bare (0001)-oriented slab of hexagonal La₂O₃, F atom (bonded to 2 La of the surface) of reacted SF6 (split into F4S (on La) and 2 × F (on La)), coverage 0.83 × 10¹⁴ cm⁻²; r2SCAN on r2SCAN+rVV10 geometries (remark: other products may be lower); Bader atomic charge q(F) in the electronic ground state: -0.76 e
OH-terminated m-HfO₂(-111) (terminal OH: 2.3 nm⁻², bridging OH: 2.3 nm⁻²), F atom (bonded to C, and to Hf of the surface) of intact adsorbed CH2F2, coverage 0.76 × 10¹⁴ cm⁻²; r2SCAN on r2SCAN+rVV10 geometries; Bader atomic charge q(F) in the electronic ground state: -0.68 e; F Bader charge (core-hole state, incl. hole charge): 0.03 e; Bader electrons gained by the adsorbate upon core-hole creation (overestimates the charge transfer): 0.10